DFT results

HISS run on interstitial-type O defect near the boundary of non-crystalline La2O3 on non-crystalline SiO2, depth 4.8 Å in amorphous SiO2 measured from interface 2, bonds to 1 O and 1 Si in the 0 charge state and to 2 Si in the -2 state (remark: one site in one model; one charge is only metastable; includes a wider rearrangement of the stack; the defect moves or rebonds away from this site; not converged with the cell's size; its depth differs with its charge; the same calculation in HSE06 missed its lab check) finished: thermodynamic transition level ε(-1/-2) relative to the valence band maximum of amorphous La2O3 = -0.02 eV